## cubic TlNaK2F6 (space group Fm-3m)
DFT (r2SCAN) results
shear modulus G: 21 GPa
elastic modulus: 54 GPa

## ZnAl2Se4 (space group I-4)
r2SCANh results
theoretical E_gap: 3.46 eV
expt.: band gap 3.68 eV (single crystal, 10 K, direct, from A exciton series limit, E||c, excitonic reflection spectra)